Calculated properties

DFT-r2SCAN run on BaSb (P-62m), neutral Ba monovacancy (V_Ba) (site 2 of 2), 36 atoms/cell finished: mean outward shift of the defect site's first shell of neighbours = 0.143 Å, largest shift of a host atom = 0.243 Å
r2SCAN+D3(BJ) run on Ta2Sn3Se10 (P-1), neutral Se-on-Sn antisite defect (Se_Sn) (site 2 of 2), 30 atoms/cell finished: mean outward shift of the defect site's first shell of neighbours = -0.032 Å, largest shift of a host atom = 0.054 Å
r2SCAN+rVV10 run on Ta4WTe10 (Cm), neutral Ta monovacancy (V_Ta) (site 4 of 4), 45 atoms/cell finished: mean outward shift of the defect site's first shell of neighbours = -0.051 Å, largest shift of a host atom = 0.103 Å
DFT-r2SCAN run on Ba2Pd6SiP (R-3m), neutral Ba monovacancy (V_Ba), 30 atoms/cell finished: mean outward shift of the defect site's first shell of neighbours = -0.033 Å, largest shift of a host atom = 0.156 Å
DFT-r2SCAN run on La5GeSe4 (I4/m), neutral Ge-on-Se antisite defect (Ge_Se), 30 atoms/cell finished: mean outward shift of the defect site's first shell of neighbours = -0.054 Å, largest shift of a host atom = 0.063 Å
DFT-r2SCAN run on RbAuI4O12 (C2), neutral I monovacancy (V_I) (site 2 of 2), 36 atoms/cell finished: mean outward shift of the defect site's first shell of neighbours = -0.822 Å, largest shift of a host atom = 2.017 Å
DFT-r2SCAN run on Ga5AlP3As3 (P3m1), neutral As monovacancy (V_As) (site 1 of 3), 36 atoms/cell finished: mean outward shift of the defect site's first shell of neighbours = -0.224 Å, largest shift of a host atom = 0.357 Å
DFT-r2SCAN run on Ti4CoCu3 (I4mm), neutral Ti vacancy (site 1 of 3), 32-atom cell finished: mean outward shift of the defect site's first shell of neighbours = -0.092 Å, largest shift of a host atom = 0.313 Å
DFT-r2SCAN run on Sc4CdZnO8 (F-43m), neutral O monovacancy (V_O) (next to 1 Cd and 3 Sc), 28 atoms/cell finished: mean outward shift of the defect site's first shell of neighbours = -0.088 Å, largest shift of a host atom = 0.576 Å
DFT-PBEsol run on SiGe (P21/m), neutral Ge monovacancy (V_Ge) (site 1 of 3), 48 atoms/cell finished: mean outward shift of the defect site's first shell of neighbours = -0.429 Å, largest shift of a host atom = 0.837 Å
DFT-r2SCAN run on YSc4In3N8 (Pm), neutral Y-on-In antisite defect (Y_In) (site 2 of 3), 32 atoms/cell finished: mean outward shift of the defect site's first shell of neighbours = 0.022 Å, largest shift of a host atom = 0.047 Å
DFT-PBEsol run on Hf3FeCo8 (R3m), neutral Co-on-Hf antisite defect (Co_Hf) (next to 12 Co, 1 Fe and 3 Hf), 36 atoms/cell finished: mean outward shift of the defect site's first shell of neighbours = -0.059 Å, largest shift of a host atom = 0.248 Å
DFT-r2SCAN run on Ta3Nb3AsP5 (Cm), neutral P monovacancy (V_P) (next to 2 Nb and 4 Ta), 36 atoms/cell finished: mean outward shift of the defect site's first shell of neighbours = 0.017 Å, largest shift of a host atom = 0.056 Å
r2SCAN+rVV10 run on Mo2Se3Te (P3m1), neutral Se monovacancy (V_Se) (site 1 of 3), 24 atoms/cell finished: mean outward shift of the defect site's first shell of neighbours = -0.033 Å, largest shift of a host atom = 0.039 Å
DFT-r2SCAN run on CoNi2AgAl4 (P4/mmm), neutral Ag monovacancy (V_Ag), 32 atoms/cell finished: mean outward shift of the defect site's first shell of neighbours = -0.049 Å, largest shift of a host atom = 0.093 Å
DFT-PBEsol run on HfZrO2Se2 (Pmm2), neutral Zr-on-Hf antisite defect (Zr_Hf), 24 atoms/cell finished: mean outward shift of the defect site's first shell of neighbours = 0.005 Å, largest shift of a host atom = 0.040 Å
DFT-r2SCAN run on HfNbAu (P4/nmm), neutral Hf-on-Au antisite defect (Hf_Au), 24 atoms/cell finished: mean outward shift of the defect site's first shell of neighbours = 0.013 Å, largest shift of a host atom = 0.218 Å
DFT-r2SCAN run on MgSc4Ir2Cu (R-3m), neutral Ir monovacancy (V_Ir), 32 atoms/cell finished: mean outward shift of the defect site's first shell of neighbours = 0.041 Å, largest shift of a host atom = 0.095 Å
DFT-r2SCAN run on Y2PdGe2 (P4/mbm), neutral Pd-on-Y antisite defect (Pd_Y), 30 atoms/cell finished: mean outward shift of the defect site's first shell of neighbours = -0.025 Å, largest shift of a host atom = 0.126 Å
DFT-r2SCAN run on Fr5PtPoO2 (P4/mmm), neutral Pt monovacancy (V_Pt), 36 atoms/cell finished: mean outward shift of the defect site's first shell of neighbours = 0.383 Å, largest shift of a host atom = 0.383 Å
DFT-PBEsol run on Co2NiCu (P3m1), neutral Co monovacancy (V_Co) (next to 9 Co and 3 Ni), 36 atoms/cell finished: mean outward shift of the defect site's first shell of neighbours = -0.022 Å, largest shift of a host atom = 0.040 Å
DFT-r2SCAN run on Cs4BeP2 (R-3m), neutral Cs vacancy (16-fold site), 28-atom cell finished: mean outward shift of the defect site's first shell of neighbours = -0.055 Å, largest shift of a host atom = 0.294 Å
DFT-r2SCAN run on CsNaMg2Sb2 (P4mm), neutral Na vacancy, 24-atom cell finished: mean outward shift of the defect site's first shell of neighbours = -0.012 Å, largest shift of a host atom = 0.102 Å
DFT-r2SCAN run on ZrPd3 (Pm-3m), neutral Zr vacancy, 32-atom cell finished: mean outward shift of the defect site's first shell of neighbours = -0.004 Å, largest shift of a host atom = 0.004 Å
DFT-r2SCAN run on BaGa2Se2Te2 (Cccm), neutral Ba monovacancy (V_Ba), 42 atoms/cell finished: mean outward shift of the defect site's first shell of neighbours = -0.032 Å, largest shift of a host atom = 0.139 Å
DFT-r2SCAN run on Co5NiSe8 (I-4m2), neutral Co monovacancy (V_Co) (4-fold site), 28 atoms/cell finished: mean outward shift of the defect site's first shell of neighbours = 0.043 Å, largest shift of a host atom = 0.044 Å
DFT-r2SCAN run on TiTaPt2Al4 (Pmm2), neutral Ta-on-Al antisite defect (Ta_Al) (site 2 of 4), 32 atoms/cell finished: mean outward shift of the defect site's first shell of neighbours = 0.025 Å, largest shift of a host atom = 0.089 Å
DFT-r2SCAN run on VW5N6 (P-6m2), neutral N monovacancy (v_N) (site 1 of 3), 48 atoms/cell finished: mean outward shift of the defect site's first shell of neighbours = -0.048 Å, largest shift of a host atom = 0.100 Å
DFT-r2SCAN run on Fe15Pd (Pm-3m), neutral Pd-on-Fe antisite (site 1 of 4), 32-atom cell finished: mean outward shift of the defect site's first shell of neighbours = 0.054 Å, largest shift of a host atom = 0.054 Å
DFT-r2SCAN run on Ti3TaCo8 (R3m), neutral Co monovacancy (V_Co) (site 2 of 4), 36 atoms/cell (remark: doubtful) finished: mean outward shift of the defect site's first shell of neighbours = -0.085 Å, largest shift of a host atom = 0.104 Å
DFT-r2SCAN run on Ca2NiZn7 (P-4m2), neutral Ca vacancy, 30-atom cell finished: mean outward shift of the defect site's first shell of neighbours = -0.012 Å, largest shift of a host atom = 0.272 Å
DFT-PBEsol run on FeCo4Al3 (P4/mmm), neutral Fe-on-Al antisite (site 1 of 2), 32-atom cell finished: mean outward shift of the defect site's first shell of neighbours = -0.019 Å, largest shift of a host atom = 0.019 Å